Simulation summary

According to PBEsol, Si: the Si(001) surface with 2 B, 1 P and 2 H added, and 2 Si removed, structure 03a628 has a relative energy (starting structure = 0) of -2.19 eV.